First-principles data

Q: What does r2SCAN meta-GGA give for hexagonal Ti₂Nb₃Ru [P6₃/mmc]?
A: The dimensionless electron–phonon coupling (EPC) strength λ is 0.37, the Σλ_ν/λ for the three lowest phonon branches (ν = 1–3) is 13 %, the superconducting transition temperature is 0.16 K, the superconducting Tc from anisotropic theory is 0.31 K, the McMillan superconducting critical temperature is 0.18 K and the superconducting transition temperature from the Allen–Dynes formula is 0.19 K.

Q: What does r2SCAN meta-GGA give for monoclinic YC₂ [C2/m]?
A: The phonon free energy F_ph(50 K) is 87 meV/atom, the phonon free energy F_ph(100 K) is 86 meV/atom, the phonon free energy F_ph(200 K) is 78 meV/atom, the phonon free energy F_ph(298 K) is 63 meV/atom, the phonon free energy F_ph(600 K) is -16 meV/atom and the phonon free energy F_ph(1000 K) is -173 meV/atom.